Simulation summary

the gas-phase dissociative ionization e⁻ + AlOCl2 → AlOCl + Cl⁺ + 2 e⁻ / r2SCAN-D4//ωB97X-D3(BJ) (remark: not checked against measurements) / 0 K thermochemical limit for the reaction: 16.40 eV
clean Cu(111), Si atom (bonded to 3 H, and to 2 Cu of the surface; one of 2 alike) of intact adsorbed Si3H8, coverage 1.14 per nm² / PBEsol ΔSCF on r2SCAN+rVV10 geometries (remark: not checked against measurements; partly dissociated, with a bond stretched by over 18%) / Si 2p3/2 XPS chemical shift vs. Si bonded to 3 H and Si in Si3H8 vapor with the adsorbate-free substrate's work function added: -1.70 eV
orthorhombic K2Cu5Te5 in Cmcm, r2SCAN structure, axes a < b < c / r2SCAN + spin-orbit coupling (remark: without dispersion, so weakly bound layers or chains may lie too far apart) / mean Fermi velocity v_F: 4.90 ×10⁵ m/s
bare Si(100), with buckled dimers (p(2×2)), one impact of a neutral 50 eV Ar atom, incident at 75° from the normal, on a line that passes 0.90 Å from Si at the top and 1.96 Å from Si 0.7 Å below the top, slab at 0 K / r2SCAN molecular dynamics (remark: not checked against measurements; one trajectory, not a mean) / kinetic energy of the scattered Ar: 38.34 eV / energy ratio E_1/E_0 of the scattered Ar projectile: 76.7 % / exit angle of the scattered Ar from the surface normal: 71 degrees / scattering angle θ of reflected argon (from the direction of incidence): 34 degrees
wet-chemical oxidation of the Si-C bond in a SiOCH low-k dielectric (Si(OH)3-CH3 cluster) by aqueous H2O2, 3 further explicit waters, etchant at 1 mol/L, multistep oxidation / B3LYP-D4/C-PCM (remark: this method missed its lab check) / free-energy increase ΔG at 25 °C between the two states identified by ωB97M-V as setting the barrier: 158.1 kJ/mol
hexagonal AuSn in P63/mmc, [0001](11-20) slip, between atomic planes 2.18 Å apart / DFT-r2SCAN / magnitude of the slip displacement vector: 5.607 angstrom
hexagonal Zr5AlSb3 in P63/mcm, r2SCAN structure / LAK / mean Fermi velocity v_F: 3.44 ×10⁵ m/s
P-for-Mo substitution at the (114)[1-10] symmetric tilt grain boundary in MoSi2 with the C11b structure, one solute atom per 0.81 nm² / DFT-r2SCAN (remark: not checked against measurements; a lower, rearranged form isn't counted; the host has moments that may be an artifact; the fracture surfaces are metastable) / free-surface minus interface segregation energy per solute atom (Rice-Wang, negative = embrittling), with the most stable site on either fracture surface: -3.97 eV / change in work of separation per area, solute in the most favourable surface site on either side of the fracture: -0.78 J m-2 / energy to transfer the solute from a substitutional site in bulk MoSi2 to its most stable site on either fracture surface: -6.79 eV
silicon replacing one host atom in the outermost plane of the aluminum (111) surface / r2SCAN+rVV10 on rescaled rev-vdW-DF2 geometries (remark: the same calculation in rev-vdW-DF2 missed its lab check on pure metals) / Si-for-Al substitution energy vs. solid silicon and aluminum: 0.46 eV / energy change on moving the impurity to this site from an equivalent site 4.7 Å below the surface: -0.09 eV
2H-AlN, Al-on-N antisite, in its lowest form at each charge / DD-r2SCAN (remark: not checked against measurements) / ΔV_rel (q = -1, E_F = E_V): 22.0 Å^3 / relaxation volume for q = -1, E_F at the CBM: 15.0 Å^3 / sensitivity of the defect formation energy to biaxial tensile strain in the (001) plane, charge state -1, electron chemical potential at the VBM: -522 meV/% / rate of change of the formation energy with uniaxial-stress tensile strain along [100], q = -1, Fermi energy at the valence band edge, lowest value over orientations: -211 meV/% / maximum strain derivative of the defect formation energy over orientations, uniaxial tension along [100], charge state -1, Fermi level at the VBM: -135 meV/%
MgCp2 adsorbed on α-quartz SiO2(0001) with 9.7 geminal silanols per nm², coverage 0.70 per nm², intact / r2SCAN+rVV10 / closest-contact distance between adsorbate Mg and surface O atoms not bonded to each other: 3.26 angstrom / largest change in Mg–C bond distance upon adsorption: 0.028 angstrom
bixbyite In2O3 in Ia-3, complex of Sn incorporated on the In sublattice and a native O interstitial, charge +1, on the In site with 6 O at 2.13 to 2.23 Å / DFT-r2SCAN (remark: such values missed their lab check) / O 1s XPS binding energy shift from the pristine host (initial-state approximation, one atom 1.0 Å away from the defect center): 1.98 eV / O 1s XPS binding energy shift from the pristine host (initial-state approximation, one atom 2.1 Å away from the defect center): 2.32 eV / initial-state O 1s core-level binding energy shift relative to pristine bulk for an atom 2.2 Å from the defect center (3rd highest value among 3 inequivalent site types at that distance): 0.60 eV / O 1s BE(defective) − BE(pristine), initial state only, single atom, 2nd highest value of 3 kinds of site at 2.2 Å from the defect centre: 0.66 eV / initial-state O 1s ΔBE referenced to the defect-free host (1 atom, distance to defect center 2.2 Å, algebraic maximum over 3 nonequivalent sites at that distance): 0.76 eV / O 1s XPS binding energy shift from the pristine host (initial-state approximation, one atom 2.4 Å away from the defect center): 0.92 eV
HMe-amd adsorbed on Ru/Si-terminated CsCl-type RuSi(110), HMe-amd: N,N'-dimethylacetamidine / r2SCAN+rVV10//rev-vdW-DF2 (remark: the same calculation in rev-vdW-DF2 missed its lab check) / E_ad (negative = bound): -1.47 eV / energy of formation from CH4(g), NH3(g) and H2(g): 3.68 eV
InGaZnO4 in the amorphous phase, O atom (neighbours Ga at 1.91 Å (which has 5 O), In at 2.06 Å (5 O), In at 2.12 Å (3 O); 3.34 Å from the defect) at an O vacancy holding one H (charge 0; as H on metal; the missing O was bonded to 2 In and 1 Zn; nearest metals In at 1.9 Å, In at 2.2 Å, Zn at 2.4 Å, Ga at 3.4 Å and Ga at 3.6 Å) / HSE06 on r2SCAN geometries (remark: not checked against measurements; a learned potential made the glass; it may ionize in a larger cell; this form is never the stable one in HSE06) / contact hyperfine parameter for O-17: -86.0 MHz / principal ¹⁷O hyperfine coupling constant of smallest magnitude: -77.0 MHz / ¹⁷O hyperfine coupling A_yy (intermediate-magnitude principal value): -78.0 MHz / ¹⁷O hyperfine principal value (largest in magnitude): -102 MHz
CH2C on CO/Rh(111) at a precoverage of 6.0 CO/nm², 1.01 nm² cell / rev-vdW-DF2 (remark: this method missed its lab check on clean surfaces) / formation energy with CH4(g) and H2(g) as reference states: 1.58 eV / change in adsorbate binding energy from the clean surface (positive = weakened, negative = strengthened): -0.01 eV
gaseous Ru(C2H4)(CO)4, name: tetracarbonyl(ethylene)ruthenium / ωB97M-V//ωB97X-D3(BJ) (remark: not checked against measurements) / vertical ionization energy: 8.26 eV / adiabatic ionisation energy: 7.37 eV / adiabatic EA: 0.44 eV / first VDE of the corresponding monoanion: 1.58 eV
gaseous tris(dimethylamido)gallium (Ga(NMe2)3), Ga atom (bonded to 3 N), isolated molecule / r2SCAN ΔSCF on r2SCAN+rVV10 geometries (remark: its lab check passed, but lacked some of these elements; its calibration, in a metal, may not carry over) / Ga 2p3/2 BE (vs. E_vac, one-point calibration to experiment): 1122.61 eV
reactant complex of the gas-phase reaction HfCp2Cl2 + HOSiH2OSiH2OH → Hf(OSiH2OSiH2OH)CpCl2 + CpH, singlet; path: direct proton transfer from the second OH; second reactant: a molecular model of a pair of neighbouring silanols; surface modeled: silica / PBE0-D3(BJ)//ωB97X-D3(BJ) (remark: not checked against measurements) / ΔH_298 with respect to the isolated reactants: -49.3 kJ/mol
free pair of neutral neon and potassium atoms, lowest electronic state found, classical scattering by the repulsive part of the potential, by centre-of-mass energy / scalar-relativistic MP2 (remark: not checked against measurements) / momentum-transfer cross section at 100 eV: 2.62 Å² / momentum-transfer cross section at 300 eV: 1.38 Å² / momentum-transfer cross section at 1000 eV: 0.643 Å² / momentum-transfer cross section at 3000 eV: 0.257 Å²
monoclinic HfO2 in P21/c, Re on Hf's site, net spin 2 μB at charge -1 and 3 μB at charge -2 / DFT-r2SCAN (remark: a lower electronic state was found; one charge is never the lowest (negative U); the spin is unsure; one vibration describes it poorly; from an extrapolated curve; such barriers missed their lab check, and real ones can be far lower) / electron capture barrier from Marcus theory (initial charge state -1): 0.47 eV
zinc-blende GaAs in F-43m, F incorporated on the As sublattice, in its lowest form at each charge / DD-r2SCAN / transition level ε(2+/0) measured from the VBM: 0.48 eV / pressure coefficient of the energy separation from the VBM up to the (+2/0) level: -66 meV/GPa / pressure coefficient of the depth of the (+2/0) charge transition level below the conduction band edge: 180 meV/GPa
clean α-Al2O3(0001) surface, ordered monolayer of the carboxylic acid C12H24O2 (R-COOH → RCOO* + H*, R = undecyl, H* on a surface anion), 2.56 molecules per nm², 1 per cell / r2SCAN+rVV10 on rev-vdW-DF2 geometries (remark: this kind of calculation missed its lab check; such changes were mostly too negative) / work function shift ΔΦ on coating (vacuum-level step, excluding band bending): -0.41 eV
Co substituting for Cu at the (211) twin boundary in θ-CuAl2, substituting for Cu 0.7 Å from the boundary plane, one solute atom per 0.74 nm² / DFT-r2SCAN (remark: not checked against measurements) / energy of the segregated solute minus that of the solute on a substitutional site in bulk CuAl2: 0.26 eV
cadmium-doped HfO2, antipolar orthorhombic phase (Pbca), 6.25% of cation sites doped, 3.12% of oxygen sites vacant as compensation, stress-free, one quasi-random Hf30Cd2O62 cell / HSE06 on r2SCAN+rVV10 geometries (remark: not checked against measurements) / energy above the polar orthorhombic phase (Pca2_1): -16.8 meV per formula unit